Compound; Case; Method; Remark; +2/+1 transition energy above the valence-band top of single-layer WS2 [eV]; +1/0 transition energy above the valence-band top of single-layer WS2 [eV]
W on Hf's site near the interface of amorphous HfO2 on monolayer WS2; 2.8 Å into the amorphous HfO2 from interface 1, at a site bonded to 6 O; TASK; "one site in one model; one charge is only metastable; not converged with the cell's size; the same calculation in HSE06 missed its lab check"; 2.24; 3.10